Calculated properties

Task: estimate the DFT-r2SCAN result for Mg2BiO4 in C2/m, #12.
Answer: formation energy -2.05 eV/atom

Q: What does a search for surface states (r2SCAN) give for defect chalcopyrite Ga2ZnTe4 in I-4, #82 (remark: may differ on a face or cut of like energy)?
A: The theoretical reach of empty surface states into the gap is 0.00 eV, the theoretical reach of filled surface states into the gap is 0.38 eV and the theoretical part of the gap that surface states fill is 0.38 eV.